* B₂O₆Te [P2₁/c]: r2SCAN+SOC energy separation of the spin-split valence bands 0.00 meV, linear-in-k valence-band spin-splitting parameter 0.00 eV Å, conduction-electron spin splitting 0.00 meV, linear spin-splitting coefficient of the conduction band 0.00 eV Å
* Mg2C3 [Pnnm]: r2SCAN+SOC energy separation of the spin-split valence bands 0.00 meV, linear-in-k valence-band spin-splitting parameter 0.00 eV Å, conduction-electron spin splitting 0.00 meV, linear spin-splitting coefficient of the conduction band 0.00 eV Å
* BaO₄Rb₂Zn₂ [C2/m]: r2SCAN+SOC energy separation of the spin-split valence bands 0.00 meV, linear-in-k valence-band spin-splitting parameter 0.00 eV Å, conduction-electron spin splitting 0.00 meV, linear spin-splitting coefficient of the conduction band 0.00 eV Å
* SrMgB12 [P4/mmm]: r2SCAN+SOC energy separation of the spin-split valence bands 0.00 meV, linear-in-k valence-band spin-splitting parameter 0.00 eV Å, conduction-electron spin splitting 0.00 meV, linear spin-splitting coefficient of the conduction band 0.00 eV Å
* Ag₂S₃Si [C2/c]: r2SCAN+SOC energy separation of the spin-split valence bands 0.00 meV, linear-in-k valence-band spin-splitting parameter 0.00 eV Å, conduction-electron spin splitting 0.00 meV, linear spin-splitting coefficient of the conduction band 0.00 eV Å
* Cr₂Cs₃HO₈ [C2/c]: r2SCAN+SOC energy separation of the spin-split valence bands 0.00 meV, linear-in-k valence-band spin-splitting parameter 0.00 eV Å, conduction-electron spin splitting 0.00 meV, linear spin-splitting coefficient of the conduction band 0.00 eV Å
* B₄CaSe₇ [Pmn2₁]: r2SCAN+SOC energy separation of the spin-split valence bands 0.00 meV, conduction-electron spin splitting 8 meV
* CsBSe2 [C2/c]: r2SCAN+SOC energy separation of the spin-split valence bands 0.00 meV, linear-in-k valence-band spin-splitting parameter 0.00 eV Å, conduction-electron spin splitting 0.00 meV, linear spin-splitting coefficient of the conduction band 0.00 eV Å
* F₈In₂Sn₃ [C2/c]: r2SCAN+SOC energy separation of the spin-split valence bands 0.00 meV, linear-in-k valence-band spin-splitting parameter 0.00 eV Å, conduction-electron spin splitting 0.00 meV, linear spin-splitting coefficient of the conduction band 0.00 eV Å
* NiRb₂S₂ [Immm]: r2SCAN+SOC energy separation of the spin-split valence bands 0.00 meV, linear-in-k valence-band spin-splitting parameter 0.00 eV Å, conduction-electron spin splitting 0.00 meV, linear spin-splitting coefficient of the conduction band 0.00 eV Å
* CaO₈Tc₂ [P3̄m1]: r2SCAN+SOC energy separation of the spin-split valence bands 0.00 meV, linear-in-k valence-band spin-splitting parameter 0.00 eV Å, conduction-electron spin splitting 0.00 meV, linear spin-splitting coefficient of the conduction band 0.00 eV Å
* Be₈Na₆O₁₁ [P1̄]: r2SCAN+SOC energy separation of the spin-split valence bands 0.00 meV, linear-in-k valence-band spin-splitting parameter 0.00 eV Å, conduction-electron spin splitting 0.00 meV, linear spin-splitting coefficient of the conduction band 0.00 eV Å